Simulation summary

Compound, Case, Method, Clamped static relative permittivity perpendicular to the c axis, "c-axis static dielectric constant, strain-clamped"
"wurtzite AlN alloyed with Zn and Hf at 4.17% and 4.17% of the cation sites, respectively", "0 GPa, Al44Zn2Hf2N48 quasirandom supercell, single configuration", PBEsol, 8.64, 10.53